Computed values

crystal  space group  method  spectral position of the reflectivity minimum [nm]  reflectivity at the dip [%]
Al1 Si1 Tm1  Cmcm  r²SCAN  540  52